We ran r2SCAN on BaMgF₂Br₂ (#8) (remark: doubtful) and found that its harmonic mean of the directional hole effective masses is 1.226 m0.
When AlGa₂As₃ (#119) (on the lattice of AlGa2P3) is calculated with r2SCAN, the harmonic mean of the directional hole effective masses is 0.214 m0.
We ran mBJ on spinel MgGa₂O₄ (#227) (-3% biaxial strain in the (001) plane, other dimensions held) (remark: doubtful) and found that its harmonic mean of the directional hole effective masses is 1.605 m0.
We ran PBEsol on Na₄FeO₃ (#9) (-1% uniaxial strain along [001]) (remark: doubtful) and found that its harmonic mean of the directional hole effective masses is 2.283 m0.
When I-AuBr (+3% biaxial strain in the (001) plane) is calculated with PBE+D3(BJ), the harmonic mean of the directional hole effective masses is 0.466 m0, the strain energy per atom is 2.942 meV/atom and the average in-plane stress (tensile positive) is 0.579 GPa.
We ran LAK on GeSn₂S₃Se₃ (#156) and found that its harmonic mean of the directional hole effective masses is 0.539 m0.
We ran PBEsol on CsSbP₂O₈ (#147) (+0.8% uniaxial strain along [0001]) and found that its harmonic mean of the directional hole effective masses is 2.360 m0, its strain energy per atom is 0.001 meV/atom and its uniaxial stress (+ tensile, − compressive) is 0.268 GPa.
When Ge4Se3Te (Pm) is calculated with r2SCAN+rVV10, the harmonic mean of the directional hole effective masses is 0.370 m0.
We ran PBEsol on MgB₂ZrO₆ (#148) (-2.25% biaxial strain in the (0001) plane) and found that its harmonic mean of the directional hole effective masses is 2.323 m0, its strain energy per atom is 11.13 meV/atom and its average in-plane stress (tensile positive) is -7.886 GPa.
We ran PBEsol on monoclinic HfO₂ (-2.25% biaxial strain in the (001) plane) (remark: doubtful) and found that its harmonic mean of the directional hole effective masses is 3.461 m0.
When GaB₇N₈ (#44) (at 0.5 GPa) is calculated with LDA, the harmonic mean of the directional hole effective masses is 0.802 m0.
When a 2D sheet of ZrTiSn₂S₈ (+0.75% biaxial strain in its plane) is calculated with PBE, the harmonic mean of the directional hole effective masses is 0.712 m0, the strain energy per atom is 1.049 meV/atom and the average in-plane stress (tensile positive) is 0.569 N/m.